Simulation summary

When a (110) slab of chalcopyrite CuInS2 (I-42d) (5.9 Å thick) is calculated with DFT (PBEsol) (remark: doubtful: it includes the strain energy of another functional's geometry), the surface formation energy is 0.5 J/m2.

We ran PET-MAD-S 1.6 (machine-learned potential) on a (010) slab of ordered PtGe0.5Si0.5 (P21/m) (7.4 Å thick) and found that its surface formation energy is 1.4 J/m2.